Computed values

Sn2SbAs in R-3m by r2SCAN with the coupling to phonons → r2SCAN Sommerfeld coefficient 4.75 mJ/(mol K²)
cubic (NF4)(BF4) in P-43m by optB86b-vdW → mass per unit volume 2.38 g cm⁻³, signed distance to the hull of all other phases (positive above) 7 meV per atom